{"formula": "Sc₂ZrTi₃Mn₂P₄", "sg": "Cm, no. 8", "xc": "DFT (PBEsol)", "E_f [eV/atom]": -1.0}
{"formula": "BiPTe", "sg": "Pnma, no. 62", "xc": "hybrid DFT (HSE06)", "remark": "doubtful: it includes the strain energy of another functional's geometry", "E_f [eV/atom]": 0.1}
{"formula": "VMo₃", "sg": "Immm, no. 71", "xc": "PET-MAD-S 1.6 (machine-learned potential)", "E_f [eV/atom]": -0.1}
{"formula": "TaPd₆Cu₅", "sg": "Cmmm, no. 65", "xc": "PET-OMAD-S (machine-learned potential)", "E_f [eV/atom]": -0.3}
{"formula": "MgCeSn₂", "sg": "I4̄2m, no. 121", "xc": "DFT (r2SCAN)", "remark": "doubtful: it includes the strain energy of another functional's geometry", "E_f [eV/atom]": -0.5}
{"formula": "AgZnInSe₃", "sg": "Cm, no. 8", "xc": "BEEF-vdW", "remark": "doubtful: it includes the strain energy of another functional's geometry", "E_f [eV/atom]": -0.5}
{"formula": "RbScHgF₆", "sg": "P312, no. 149", "xc": "r2SCAN+rVV10", "remark": "doubtful: it includes the strain energy of another functional's geometry", "E_f [eV/atom]": -3.1}
{"formula": "BaSr₂Ca₄", "sg": "P3m1, no. 156", "xc": "hybrid DFT (HSE06)", "remark": "doubtful: it includes the strain energy of another functional's geometry", "E_f [eV/atom]": 0.0}
{"formula": "BaRhZn₂", "sg": "R3m, no. 160", "xc": "hybrid DFT (HSE06)", "remark": "doubtful: it includes the strain energy of another functional's geometry", "E_f [eV/atom]": -0.4}
{"formula": "Mg₄La₄ZnCd₃In₄", "sg": "P4̄3m, no. 215", "xc": "hybrid DFT (HSE06)", "E_f [eV/atom]": -0.4}
{"formula": "HCdOF", "sg": "Pmn2₁, no. 31", "xc": "SevenNet-l3i5 (machine-learned potential)", "E_f [eV/atom]": -1.5}
{"formula": "Ag₃MnF₇", "sg": "Cm, no. 8", "xc": "DFT (r2SCAN)", "remark": "doubtful: it includes the strain energy of another functional's geometry", "E_f [eV/atom]": -1.9}